DFT results

B diffusion along the coincidence interface of Rh(111) with two sheets of graphene, supercell with 13:16 surface unit cells, rotation angle 13.9°, in-plane strains in graphene of -1.6% and -1.6% | r²SCAN+rVV10 (remark: the same calculation in r2SCAN missed its lab check; an idealized interface) | energy of substitutional B above the most favourable B configuration there 0.99 eV | energy difference between interstitial B and the most stable state of B there 0.00 eV
B diffusion along the coherent interface of W(001) with TiN(001), matched at 1:1 surface cells, rotated by 0°, TiN strained by 5.9% and 5.9% | DFT-r2SCAN (remark: this method missed its lab check; an idealized interface) | energy of substitutional B above the most favourable B configuration there 1.97 eV | energy difference between interstitial B and the most stable state of B there 0.00 eV